Within hybrid DFT (HSE06), Ca2CrTaO6 (I4/m) is found to have a calculated smallest direct gap of 4.39 eV and a calculated E_gap with SO coupling of 4.04 eV.
antifluorite Rb2Se (Fm-3m) was studied in hybrid DFT (HSE06), where its calculated smallest direct gap equals 3.07 eV and its calculated E_gap with SO coupling equals 2.64 eV.
C14H12F2MgO6 (P21/c) was studied in hybrid DFT (HSE06), where its calculated smallest direct gap equals 4.85 eV and its calculated E_gap with SO coupling equals 4.85 eV.
Within hybrid DFT (HSE06), ordered CsMg0.5Cd0.5P (P-4m2) is found to have a calculated smallest direct gap of 1.58 eV and a calculated E_gap with SO coupling of 1.50 eV.
Y2CuP2O (C2/m) was studied in DFT (r2SCAN), where its calculated smallest direct gap equals 0.20 eV.
Within r²SCAN+rVV10, C12H16Cu2N8 (Fdd2) is found to have a calculated smallest direct gap of 2.94 eV.
Within hybrid DFT (HSE06), Sr2CaAsN (Imma) is found to have a calculated smallest direct gap of 1.11 eV and a calculated E_gap with SO coupling of 1.11 eV.
BaCuCrS3 (P2_1/m) was studied in hybrid DFT (HSE06), where its calculated smallest direct gap equals 1.44 eV.
Within hybrid DFT (HSE06), CaV2(P2O7)2 (P-1) is found to have a calculated smallest direct gap of 3.14 eV.
ordered Rb0.5K0.5YbP (P4mm) was studied in r²SCAN+rVV10, where its calculated smallest direct gap equals 0.13 eV and its calculated E_gap with SO coupling equals 0.00 eV.
Ra2PbTeO6 (Fm-3m) was studied in hybrid DFT (HSE06), where its calculated smallest direct gap equals 4.02 eV, its calculated E_gap with SO coupling equals 2.59 eV and its calculated lowest direct energy gap with spin–orbit effects equals 3.85 eV.
Within hybrid DFT (HSE06), C14H20O4 (P-1) is found to have a calculated smallest direct gap of 5.93 eV and a calculated E_gap with SO coupling of 5.93 eV.